Calculated properties

amorphous SiO2 with 4.1 OH per nm², Si atom (in C2H6Si; bonded to 2 C, and to 2 O of the surface) of the adsorbed product of the step O-H* + O-SiMe2(NMe2)* → (O)2SiMe2* + HNMe2 (earlier: SiMe2(NMe2)2 binds at O-H and loses NMe2 as HNMe2), coverage 0.69 per nm²; PBEsol ΔSCF on r2SCAN+rVV10 geometries (remark: not checked against measurements; one small patch, and a learned potential made the glass; the surface is metastable, as it has a lower form; the product may have lower forms); Si 2p3/2 BE shift vs. Si bonded to 2 N and 2 C in Me2Si(NMe2)2(g): 1.64 eV